{"compound": "TaScCa2O6", "space_group": "No. 225", "method": "r²SCAN", "effective mass of electrons [mₑ]": 0.56}
{"compound": "Sn2SeTe", "space_group": "No. 8", "system": "fixed Pb2SeTe cell", "method": "r2SCAN+rVV10", "mean nearest-neighbour distance [Å]": 2.808, "⟨d⟩ from the Sn site to its 5 NNs [Å]": 3.155}
{"compound": "PbGa2Se2Te2", "space_group": "Cccm", "system": "on the lattice of BaGa2Se2Te2", "method": "HSE06", "calculated smallest direct gap [eV]": 1.975}
{"compound": "XeC2O4F2", "space_group": "C2/m", "system": "at 1 GPa", "method": "PET-OMat-S+D3(BJ) (machine-learned potential)", "volume [A^3/atom]": 16.8}
{"compound": "CuPd7", "space_group": "No. 139", "method": "PBEsol", "volume [A^3/atom]": 14.2}
{"compound": "vanadium(IV) sulfide", "space_group": "No. 160", "method": "TASK", "electronic density of states near the Fermi level (within about 0.2 eV) [states/eV per atom]": 0.825}
{"compound": "Ga4InHgSe8", "space_group": "No. 111", "method": "PET-MAD-S 1.6 (machine-learned potential)", "volume [A^3/atom]": 26.3}
{"compound": "Yb2PdPtSb2", "space_group": "P-4m2", "method": "r²SCAN", "ΔEf [eV atom⁻¹]": -1.07}